compound	symmetry	observed	functional	E_f [eV atom⁻¹]
wurtzite BeO	P63mc	formation enthalpy = -609.4 kJ/mol (298 K)	r2SCAN+U	-3.05
B1 ThSe	-	-	r2SCAN+rVV10	-1.74
rhombohedral AlSiS3	R-3	-	optB86b-vdW	-0.87
1T-GeTe2	-	-	r2SCAN+rVV10	0.08
orthorhombic Bi2TeO6	Cmce	-	DFT (r2SCAN)	-1.25
LiBaGa2AlN4	I4/m	-	r2SCAN+rVV10	-0.93
rhombohedral Cd3(CO3)2	R-3c	-	hybrid DFT (HSE06)	-1.12
orthorhombic Ca4Cu3Ga	Amm2	-	DFT (r2SCAN)	-0.20
HfBe2	P6/mmm	-	r2SCAN+rVV10	-0.19
tetragonal Ir8Zn7B2	I4/mmm	-	DFT (r2SCAN)	-0.18
cubic CoIrAl2	Fm-3m	-	DFT (r2SCAN)	-0.82
rhombohedral Ca2LaN2	R-3m	-	r2SCAN+rVV10	-1.17